r2SCAN+rVV10 with independent particles and HSE06's gap, at 589 nm predicts that MgCd3Cl8 (R-3m) (gap: HSE06, wavelength: 589, thickness: 500) has a sub-direct-gap refractive index n(589 nm) of 1.84 and a birefringence Δn at 589 nm for a photon energy below the direct gap of 0.043. r2SCAN with independent particles and HSE06's gap, at 589 nm predicts that rock-salt BaS (gap: HSE06, wavelength: 589, thickness: 500) has a sub-direct-gap refractive index n(589 nm) of 2.18 and a birefringence Δn at 589 nm for a photon energy below the direct gap of 0.000.